Simulation summary

InGaZnO₄ (#10), Al_Zn-N_O complex, ordered-cation model, ground-state structure for each q / HSE06 hybrid DFT (remark: the supercell may bias an open shell's anisotropy; not checked against measurements) / lowest principal value of the elastic dipole (positive if it expands the crystal) (charge +1, Fermi level at the valence band top): -4.6 eV / middle principal value of the elastic dipole (positive if it expands the crystal) (charge +1, Fermi level at the valence band top): -3.5 eV / highest principal value of the elastic dipole (positive if it expands the crystal) (charge +1, Fermi level at the valence band top): 2.7 eV
zincblende GeSi (#216), Kᵢ, best-case growth conditions for incorporation, μ_K = -0.58 eV with the elemental standard state as zero / r2SCAN with HSE06 band edges + a hydrogenic model with r2SCAN's band mass (remark: a lower state may be missing; not checked against measurements) / formation energy with Fermi level at valence band top (charge 0): 4.94 eV
amorphous In-Ga-Zn oxide (In:Ga:Zn = 10:1:1), In atom (bonded to 6 O; 2.55 Å from the defect) at interstitial H (charge +1; as a hydroxyl; nearest metals In at 2.5 Å, In at 2.6 Å, Zn at 2.8 Å, In at 3.1 Å and Ga at 3.3 Å) / LAK on r2SCAN geometries (remark: such values missed their lab check, which had only other elements; a learned potential made the glass) / quadrupole coupling C_Q of ¹¹⁵In: 127 MHz
Ir(acac)3 adsorbed on Si-terminated IrSi(011) (axes b < a < c), acac: acetylacetonate / r2SCAN+rVV10//rev-vdW-DF2 (remark: the same calculation in rev-vdW-DF2 missed its lab check) / adsorption energy (negative if bound): -2.53 eV / formation energy (against Ir(s), CH4(g), H2O(g) and H2(g)): 16.79 eV
hydroxylated α-Al₂O₃(0001) surface with 15.3 bridging OH groups per nm², intact adsorbed AlCl3, areal coverage of 0.73 per square nanometer / r2SCAN on r2SCAN+rVV10 geometries / shift of the vacuum level by the adsorbate (relative to the adsorbate-free surface): 1.22 eV
F on O's site in amorphous In-Ga oxide (In:Ga = 1:5), at an O site originally bonded to Ga at 1.83 Å, Ga at 1.95 Å, Ga at 1.95 Å, Fermi level at the conduction band minimum, against ½F2 and ½O2 / HSE06 hybrid DFT (remark: a learned potential made the glass; not checked against measurements; one site in one model) / formation energy (charge +1): -0.53 eV / formation energy (charge -1): 0.68 eV
Mo(110) with 8.0×10¹⁴ F/cm² on its terrace, etch step *MoF4 + *F → MoF5(g) (the Mo is an adatom, and takes F from the terrace), 1.12 nm² supercell / rev-vdW-DF2//r2SCAN+rVV10 (remark: not checked against measurements; its electronic state is in doubt; the product is barely a minimum) / reaction energy (to the adsorbed products, before desorption): 0.57 eV
initially clean monoclinic HfO₂(1̄11) with 6.9 × 10¹⁴ O atoms per cm² replaced, each by 2 F atoms, reaction O(surface) + 2 HF(g) → 2 F(surface) + H2O(g), 1.31 nm² supercell / HSE06//r2SCAN+rVV10 (remark: not checked against measurements) / mean reaction energy (from zero up to this coverage): -1.64 eV / mean reaction energy (from 5.3 per nm² up to this coverage): -1.17 eV
Mg replacing Co at the Σ11 (113)[11̄0] STGB in fluorite-structure CoSi₂, Co-site substitution, d = 0.5 Å from the GB plane, GB area per solute 0.94 nm² / r2SCAN meta-GGA (remark: not checked against measurements) / segregation energy from a substitutional site in bulk CoSi2 (negative if bound): -2.34 eV
*Al(CH₃O)(CH₃) → *Al(CH₃) + *CH₃O on the Al-terminated (110) facet of Al₃Ta / optB88-vdW//rev-vdW-DF2 (remark: this method puts whole depositions too far uphill) / reaction energy (each species adsorbed separately): 0.67 eV
aqueous conversion of [B(C6H5O2)(OH)2] (trigonal planar, singlet, ligand bound by 1 phenolic O, protonated at phenolic O) to [B(C6H4O2)(OH)] (trigonal planar, singlet, ligand bound by 2 phenolic O), balanced by liquid water; ligand, in any protonation state: catecholate / ωB97M-V/SMD//B3LYP-D4 with 12 explicit outer waters and a learned potential's vibrations (remark: not checked against measurements; unsure by about 10 kJ/mol) / standard Gibbs energy change at 25 °C: 29.0 kJ/mol
gas-phase reaction InMe3 + HF → InMe2F + CH4 / PBE0-D3(BJ) (remark: not checked against measurements) / reaction enthalpy at 298 K: -111.9 kJ/mol / reaction entropy at 298 K and 1 bar: -2 J/(mol K)